r²SCAN+U+rVV10 gives Br3 Mo1 [P63/mcm] (temperature: 300 K) a lattice contribution to the thermal conductivity along a within one grain of size 100 nm of 0.49 W/(m·K), an intragrain lattice thermal conductivity along b for a grain size of 100 nm of 0.49 W/(m·K) and a lattice thermal conductivity along the c axis within a single 100 nm grain of 8.3 W/(m·K).
r²SCAN and r²SCAN+rVV10 gives In3AlSb4 [I-42m] a high-frequency dielectric constant of 13.3, an ionic permittivity of 1.91, an index of refraction of 3.64, a Δn of 0.015, a sub-bandgap reflectance of 0.324 and a high-frequency polarizability α_∞ of 50.9 Å³ per formula unit.
r²SCAN+U predicts that SrLaCoO4 [Cmcm] has an rms atomic displacement of strontium per Cartesian direction at 0 K of 0.037 Å, an rms atomic displacement of lanthanum per Cartesian direction at 0 K of 0.032 Å, an rms atomic displacement of cobalt per Cartesian direction at 0 K of 0.033 Å and an rms atomic displacement of oxygen per Cartesian direction at 0 K of 0.059 Å.
r²SCAN+U gives orthorhombic NdFeO3 (temperature: 600 K) a 100 × F_cubic/F_harmonic at classical thermal displacements of 20, a Γ_4ph as a percentage of Γ_total for heat-carrying phonons of 11 and an off-diagonal contribution to lattice thermal conductivity in percent of 20.
DFT (r2SCAN) predicts that C4 N4 Pt1 Tl2 [P21/c] (remark: without LO-TO splitting) has a top zone-centre optical mode of 2210 1/cm.
DFT (r2SCAN) gives Mn1 Se5 Zn4 [R3m] (temperature: 300 K) a frequency at 50% cumulative lattice thermal conductivity for 100 nm grains of 62 1/cm and a frequency at 90% cumulative lattice thermal conductivity for 100 nm grains of 123 1/cm.
r²SCAN with spin–orbit coupling gives Se4 Ti1 Zr1 [P2/m] (remark: The undoped crystal's own electrons and holes change the coefficient by 10 μV/K or more up to 10¹⁹ per cm³ at 300 K, up to 10²⁰ at 600 K and up to 10²⁰ at 900 K, and the second set's often at heavier doping and lower temperature too. Those values hang on the overlap, and on giving electrons and holes the same relaxation time. r2SCAN can close a real gap. HSE06 gives these bands a gap of 0.23 eV) a 300 K conductivity-to-relaxation-time ratio (undoped) of 4.6 ×10¹⁸ per Ω m s, a 600 K conductivity-to-relaxation-time ratio (undoped) of 9.6 ×10¹⁸ per Ω m s and a 900 K conductivity-to-relaxation-time ratio (undoped) of 17 ×10¹⁸ per Ω m s.
DFT (r2SCAN) predicts that Ag2 O4 Se1 [Fddd] has a silver phonon band centre of 77 1/cm, a selenium phonon band centre of 319 1/cm and an oxygen phonon band centre of 406 1/cm.
DFT (r2SCAN) predicts that LaRh2Ge2 [I4/mmm] has a T_c using a Morel–Anderson pseudopotential μ* of 0.10 of 0.00 K and a T_c using a Morel–Anderson pseudopotential μ* of 0.16 of 0.00 K.
HSE06 with spin–orbit coupling predicts that negative charge carriers (e⁻) in Cl6 Cs2 Pb1 [Fm-3m] has a S (300 K, doping 1e+18 cm⁻³) of -398 uV/K, a S (300 K, doping 1e+19 cm⁻³) of -208 uV/K and a S (300 K, doping 1e+20 cm⁻³) of -67 uV/K.
r²SCAN+U predicts that Mg30NiVO32 [P4/mmm] (at 600 K) has a median mean free path of heat-carrying phonons of 110 nm, a median group velocity v_g of the heat carriers of 6.2 km/s and a median τ of heat-carrying phonons of 20 ps.
r²SCAN with spin–orbit coupling predicts that negative charge carriers (e⁻) in Bi3 In1 O6 [R-3] has a maximum PF/τ at 300 K of 6.4 ×10¹⁰ W/(m K² s), a maximum PF/τ at 600 K of 15 ×10¹⁰ W/(m K² s) and a maximum PF/τ at 900 K of 21 ×10¹⁰ W/(m K² s).
DFT (r2SCAN) gives Ga1 Ir1 Th1 [P-62m] a thorium phonon band centre of 94 1/cm, an iridium phonon band centre of 91 1/cm and a gallium phonon band centre of 151 1/cm.
r²SCAN and HSE06 predicts that F1 O7 Ru1 Ta2 [Cmmm] has a wavenumber of the most intense infrared band of 178 1/cm, an IR intensity of the most intense mode of 10418 km/mol, a combined IR intensity of all vibrational modes of 34020 km/mol and a maximum polar LO phonon wavenumber of 864 1/cm.
DFT (r2SCAN) predicts that BiAu3O6 [C2/m] has an rms atomic displacement of bismuth per Cartesian direction at 298 K of 0.096 Å, an rms atomic displacement of gold per Cartesian direction at 298 K of 0.079 Å and an rms atomic displacement of oxygen per Cartesian direction at 298 K of 0.108 Å.
r²SCAN+rVV10 predicts that BiCuSe2 [Pnma] (at 300 K) has a κ-weighted median phonon group velocity for transport along the least conductive direction of 0.95 km/s and a median relaxation time of heat-carrying phonons along the lowest-κ direction of 33 ps.